{"formula": "amorphous indium-zinc oxide (2:1 In:Zn)", "case": "O atom (bonded to 3 In and 1 Zn; 3.25 Å from the defect) at an O vacancy (charge 0; the missing O was bonded to 4 In; nearest metals In at 1.7 Å, In at 2.4 Å, In at 2.5 Å, In at 2.8 Å and Zn at 3.7 Å)", "xc": "LAK on r²SCAN geometries", "remark": "such values missed their lab check; a learned potential made the glass; includes a lasting rearrangement of the glass", "quadrupole coupling C_Q of ¹⁷O [MHz]": 1.35}
{"formula": "zinc impurity at the CSL Σ3 (112)[1-10] symmetric tilt boundary in face-centred cubic rhodium", "case": "one impurity atom per 0.71 nm²", "xc": "RPBE", "remark": "only its sign in r2SCAN was checked against measurements", "Rice-Wang change in the work of separation per solute atom (negative if embrittling) (solute at its most stable site on either fracture surface) [eV]": -0.63}
{"formula": "TiB2", "sg": "P6/mmm", "case": "Zn on Ti's site, rich limits set by the pure elements or spontaneous vacancies, ignoring other compounds", "xc": "optB86b-vdW on r²SCAN geometries", "remark": "not checked against measurements; may not be converged with the cell's size", "solution energy (Ti-rich, Zn from bulk Zn) [eV]": 4.99, "solution energy (B-rich, Zn from bulk Zn) [eV]": 1.70}
{"formula": "reaction Pt(MeCp)(CH3)* → Pt(CH3)* + (MeCp)* on Pt(111)", "xc": "harmonic transition-state theory on r²SCAN+rVV10//rev-vdW-DF2", "remark": "the same calculation in rev-vdW-DF2 missed its lab check on barriers; an adsorbate's ring lies on the surface, and has nearly left its metal", "log10 of the forward rate constant in s⁻¹ (200 °C)": 8.2, "log10 of the forward rate constant in s⁻¹ (300 °C)": 9.1, "log10 of the forward rate constant in s⁻¹ (400 °C)": 9.8}
{"formula": "cubic yttrium sesquioxide", "sg": "Ia-3", "case": "hydrogen interstitial (H_i), total spin moment of 1 μB in the 0 charge state and 0 μB in the -1 charge state, with a metastable structure in the 0 charge state", "xc": "HISS", "remark": "one charge is never the lowest (negative U); this method missed its lab check", "transition level above valence band (0/-1) [eV]": 2.31, "transition level below conduction band (0/-1) [eV]": 4.11}
{"formula": "wurtzite ZnO with tin substituted on 2.08% of cation sites and a compensating cation-vacancy concentration of 2.08% of cation sites", "case": "zero pressure, one Zn46SnO48 SQS", "xc": "DFT-r2SCAN", "remark": "not checked against measurements", "lattice constant a [Å]": 3.249, "lattice constant c [Å]": 5.199}
{"formula": "cubic Zn4SeS3", "sg": "P-43m, cubic", "case": "B substituting for Zn, ordered alloy", "xc": "DFT-HSE06", "distance from the B atom to its nearest neighbour, S (charge +1) [Å]": 1.98, "displacement of the B atom from the lattice site (charge +1) [Å]": 0.03, "distance from the B atom to its nearest neighbour, S (charge -1) [Å]": 1.91, "displacement of the B atom from the lattice site (charge -1) [Å]": 1.16}
{"formula": "V_O near the HfO2/GaN(0001) interface", "case": "1.5 Å into the amorphous HfO2 from interface 2, the N face, (000-1), of GaN against HfO2, total charge +1, reaction: H in the O vacancy → the vacancy + H on a nearby anion", "xc": "r²SCAN + harmonic transition-state theory", "remark": "one path at one site in one model; only H's modes are counted; no tunnelling; not checked against measurements", "kinetic isotope effect on the forward rate, hydrogen over deuterium (at 125 °C)": 1.8, "kinetic isotope effect on the forward rate, hydrogen over deuterium (at 400 °C)": 1.5, "kinetic isotope effect on the reverse rate, hydrogen over deuterium (at 125 °C)": 3.8, "kinetic isotope effect on the reverse rate, hydrogen over deuterium (at 400 °C)": 2.3}
{"formula": "gaseous Mo(vtms)(CO)4", "case": "name: tetracarbonyl(vinyltrimethylsilane)molybdenum", "xc": "ωB97M-V//ωB97X-D3(BJ)", "C 2p share of the extra electron's orbital in the relaxed anion [%]": 51, "Mo 4d share of the extra electron's orbital in the relaxed anion [%]": 22, "O 2p share of the extra electron's orbital in the relaxed anion [%]": 13, "share of the extra electron's orbital in the relaxed anion that lies outside the free atoms' occupied shells [%]": 6, "root-mean-square radius of the extra electron's orbital in the relaxed anion [Å]": 2.3}
{"formula": "the reaction N2H4* → NH2NH* + H* on Mo(321) precovered with 3.6 N(CH3)2 per nm²", "case": "1.11 nm² cell", "xc": "harmonic transition-state theory on r²SCAN+rVV10//rev-vdW-DF2", "remark": "the same calculation in rev-vdW-DF2 missed its lab check on clean surfaces' barriers; any barrier to entering the layer is left out", "log10 of the reaction probability per collision from the gas (300 °C, if the layer doesn't block it)": 0.0}
{"formula": "a-InGaZnO (In:Ga:Zn = 2:3:1)", "case": "O atom (bonded to 2 In and 1 Ga at 1.86 to 2.14 Å) (the highest in coupling of 3 such), melt-quench model no. 3, without defects", "xc": "r²SCAN with semicore states", "remark": "such values missed their lab check; a learned potential made the glass", "quadrupole coupling C_Q of ¹⁷O [MHz]": 5.04}
{"formula": "p(2×2) asymmetric-dimer phase of bare Ge(100)", "case": "band of the rock of CH3 bonded to C (mixed with the N-C stretch of CH2 bonded to C and N; C-C stretch of CH3 bonded to C; the 2nd highest in wavenumber of 3 such; one mode per cell) at the reacting site after the step Hf(NEtMe)4 → Hf(NEtMe)3* + NEtMe*, cell area 1.3 nm²", "xc": "rev-vdW-DF2", "remark": "the product may have lower forms", "harmonic wavenumber [cm-1]": 866}
{"formula": "monoclinic gallium sesquioxide", "case": "calcium–tin defect pair (CaGa–SnGa), charge +1, spin 1/2, on the Ga site with 6 O at a mean 2.00 Å and the Ga site with 6 O at a mean 2.00 Å, about C1 symmetry, nucleus: Ca with 6 O at 2.12 to 2.32 Å, part of the defect, 2.3 Å from the atom with the most spin", "xc": "PBEsol on HSE06 geometries", "remark": "the isotropic part lacks core polarization", "isotropic ⁴³Ca hyperfine coupling a [MHz]": 1.93, "axial ⁴³Ca hyperfine coupling b (A∥ = a + 2b) [MHz]": -0.18}
{"formula": "a-InGaZnO (In:Ga:Zn = 1:2:1)", "case": "Ga atom (bonded to 5 O at 1.85 to 2.15 Å), melt-quench model no. 7, without defects", "xc": "LAK on r²SCAN geometries", "remark": "such values missed their lab check; a learned potential made the glass", "quadrupole coupling C_Q of ⁷¹Ga [MHz]": -23.1}
{"formula": "OH-terminated α-cristobalite SiO2(101) with 4.9 single Si-OH groups per nm²", "case": "band of the bend of OH bonded to Si (mixed with the bend of OH bonded to Ge; the highest in wavenumber of 3 such; one mode per cell) at the reacting site before the step Ge-O-H* + Hf(NMe2)4 → Ge-O-Hf(NMe2)3* + HNMe2 (earlier: GeCl4 binds at O-H and loses Cl as HCl, then H2O replaces the grafted group's Cl with OH, releasing HCl (three times)), cell area 1.6 nm²", "xc": "r²SCAN+rVV10", "share of the named motion in the band [%]": 53}
{"formula": "clean Ta-terminated θ-TaN(0001)", "case": "ordered monolayer of the carboxylic acid C7H6O2 (R-COOH → RCOO* + ½ H2, R = phenyl), 3.84 molecules per square nanometre, with 2 in the computational cell", "xc": "rev-vdW-DF2", "remark": "this kind of calculation missed its lab check; such tilts were far too large; a carboxylate has bent over, and binds through its carbon too; a ring has leant over, and binds through its carbons", "mean tilt of the tails from the surface normal [degrees]": 40.5}